Computed values

Task: estimate the B2GP-PLYP-D3(BJ)//ωB97X-D3(BJ) result for the gas-phase ion-pair formation e⁻ + Pt(CO)2(py) → Pt(CO)2⁻ + pyridine⁺ + e⁻ (py: pyridine) (remark: not checked against measurements).
Answer: thermochemical threshold energy at 0 K 8.97 eV